First-principles data

* V_O+H defect, one H occupying the O vacancy, in amorphous In₂O₃ (cells of 150 atoms), mean over sites: DD-PBE0 (remark: a learned potential made the glass; not checked against measurements) ΔE_r per H, empty vacancy (charge 0) + H₂(g) → filled vacancy (charge +1), Fermi level at the conduction-band minimum, negative = exothermic -0.61 eV, ΔE_r per H, empty vacancy (charge +2) + H₂(g) → filled vacancy (charge +1), Fermi level at the conduction-band minimum, negative = exothermic 0.25 eV